Simulation summary

SCAN+rVV10 predicts that the (100) face of rhodium(III) oxide(II) (14.5 Å film) has an ionisation energy of 4.9 eV.
HSE06 hybrid DFT gives a neutral Al vacancy (next to 6 Al, 2 Cu and 2 Pt) in Pt3Cu2Al10 (space group I4/mmm) (30-atom cell, from the pure elements) (remark: doubtful: it includes the strain energy of another functional's geometry) an energy of formation of 2.4 eV.
r2SCAN meta-GGA predicts that Hf3Ta2C5 (space group #12) has a density of states N(E) averaged over approximately EF ± 0.4 eV of 0.245 states/eV per atom.
vdW-DF3-opt1 predicts that the NbRu2NiAl2 (010) surface (space group #38) (8.4 Å film) (remark: doubtful: it includes the strain energy of another functional's geometry) has a γ_surf of 2.2 J/m2.
GGA-PBEsol predicts that CrMoFe (space group #65) has a density of states N(E) averaged over approximately EF ± 0.4 eV of 0.827 states/eV per atom, an electron spin polarization in an energy window around EF of 3.97 % and a maximum local spin moment of 2.293 μ_B.
DFT-LDA gives ordered K0.5Na0.5LiS (space group #99) a calculated largest eigenvalue gap in the neighborhood of the Fermi level of 2.574 eV and a calculated energy gap between occupied and unoccupied states of 2.574 eV.
SevenNet-l3i5 (machine-learned potential) predicts that Sr2PbSnO (space group #123) has a Debye temperature (elastic) of 186.8 K.
GGA-PBEsol predicts that BeCdSn2P4 (space group #82) (remark: doubtful) has an effective mass of electrons of 0.12 m_e.
r2SCAN meta-GGA gives the MgAu2Bi (110) surface (space group #123) (7.3 Å film) a density of states N(E) averaged over approximately EF ± 0.2 eV of 0.364 states/eV per atom.
HSEsol predicts that the Ti2Nb3N5 (110) surface (space group #139) (6.5 Å film) has a calculated bandgap energy of 0.0 eV.
GGA-PBEsol gives the Sc3Pt2In (101) surface (space group #123) (12.6 Å film) a γ_surf of 1.6 J/m2.
SevenNet-0 (machine-learned potential) predicts that the ScAuAg (110) surface (space group #123) (5.0 Å film) has a γ_surf of 1.0 J/m2.
GGA-PBEsol gives an Al-on-B substitution (Al_B) in molybdenum iron boride (Mo2FeB2) (space group #127) (1 in 12) a substitutional energy of 2.7 eV.
r2SCAN meta-GGA gives the D024 TiPt3 (0001) surface (15.7 Å film) a density of states N(E) averaged over approximately EF ± 0.2 eV of 0.471 states/eV per atom.
GGA-PBEsol predicts that the (110) surface of In2GeSTe2 (space group I4mm) (11.8 Å film) has an electron work function of 4.2 eV.
GGA-PBEsol gives a Ga-on-C substitution (Ga_C) (site 1 of 2) in Y2C3N6 (space group #12) (1 in 9) a substitutional energy of 3.4 eV.